Computed values

## KAgF4 in C2/m
hybrid DFT (HSE06) results
computed direct band gap: 4.10 eV

## Ba2CdCl6 in P-62m
hybrid DFT (HSE06) results
computed direct band gap: 4.38 eV

## RuOsGe3 in Pnc2
hybrid DFT (HSE06) results
computed direct band gap: 1.14 eV
computed Eg^SOC: 1.11 eV

## BaZnOS in Cmcm, No. 63
hybrid DFT (HSE06) results
computed direct band gap: 3.76 eV

## Bi2GeTeSe3 in R3m, No. 160
hybrid DFT (HSE06) results
computed direct band gap: 0.72 eV

## SnGeI4 in Pm, No. 6
HSE06+D3 results
computed direct band gap: 1.60 eV
computed Eg^SOC: 1.24 eV
density: 5.19 g/cm³
E_compound − E_competing phases: 48 meV atom⁻¹

## rhombohedral LaOF in R-3m, No. 166
hybrid DFT (HSE06) results
computed direct band gap: 5.85 eV

## Sc(SO4)Cl in P4/nmm
hybrid DFT (HSE06) results
computed direct band gap: 6.20 eV

## Mg3Zn2O5 in I4/mmm, No. 139
hybrid DFT (HSE06) results
computed direct band gap: 4.94 eV

## SrMn2N2 in P-3m1, No. 164
hybrid DFT (HSE06) results
computed direct band gap: 1.18 eV

## Y3ScO6 in Ia-3
DFT (r2SCAN) results
computed direct band gap: 4.33 eV

## Sr3CaF8 in Pm-3m, No. 221
hybrid DFT (HSE06) results
computed direct band gap: 8.97 eV

## SrHg2GeF6 in Fm-3m, No. 225
hybrid DFT (HSE06) results
computed direct band gap: 3.85 eV

## Ba2La2N3Br in R-3m, No. 166
hybrid DFT (HSE06) results
computed direct band gap: 1.39 eV

## Pb7O(BO3)(CO3)3(OH)3 in P6_3mc, No. 186
hybrid DFT (HSE06) results
computed direct band gap: 4.60 eV

## KLi5Se3 in Amm2, No. 38
hybrid DFT (HSE06) results
computed direct band gap: 3.73 eV

## Na2Ag3Sb5Te10 in C2/m, No. 12
hybrid DFT (HSE06) results
computed direct band gap: 0.58 eV

## CsICl2 in R-3m, No. 166
hybrid DFT (HSE06) results
computed direct band gap: 3.50 eV

## 3R-CuAlO2
hybrid DFT (HSE06) results
computed direct band gap: 4.00 eV
density: 5.11 g/cm³
E_compound − E_competing phases: -35 meV atom⁻¹
observed: density 5.06 g/cm³ (delafossite)

## RaI2 in Fm-3m, No. 225
r2SCAN+rVV10 results
computed direct band gap: 4.11 eV

## TlIn2Cl3 in C2/m, No. 12
vdW-DF-cx results
computed direct band gap: 1.58 eV

## Na2TiO3 in C2/c, No. 15
hybrid DFT (HSE06) results
computed direct band gap: 5.13 eV
density: 3.59 g/cm³
E_compound − E_competing phases: 32 meV atom⁻¹
observed: Na2TiO3 (phase not stated): density 3.19 g/cm³

## YF3 in P-3m1
hybrid DFT (HSE06) results
computed direct band gap: 9.99 eV

## ScSI in Pmmn, No. 59
hybrid DFT (HSE06) results
computed direct band gap: 2.62 eV

## double perovskite Ba2YSbO6 in Fm-3m, No. 225
hybrid DFT (HSE06) results
computed direct band gap: 5.73 eV

## Ti2WS8 in Pm, No. 6
rev-vdW-DF2 results
computed direct band gap: 0.15 eV

## Sb2AsS2 in C2/m, No. 12
hybrid DFT (HSE06) results
computed direct band gap: 0.69 eV

## Mg3Co2O6 in C2/m, No. 12
DFT (r2SCAN) results
computed direct band gap: 2.10 eV

## CsSb in I4_1/a, No. 88
r2SCAN+rVV10 results
computed direct band gap: 0.69 eV
observed: CsSb (P212121): band gap 0.8 eV

## rocksalt SrS
hybrid DFT (HSE06) results
computed direct band gap: 3.99 eV
observed: smallest direct gap 4.83 eV (NaCl structure, 2 K, at X)

## NaSr2SbS4 in Cm
hybrid DFT (HSE06) results
computed direct band gap: 1.98 eV

## Zn3SiO5 in P1, No. 1
hybrid DFT (HSE06) results
computed direct band gap: 3.86 eV
density: 4.45 g/cm³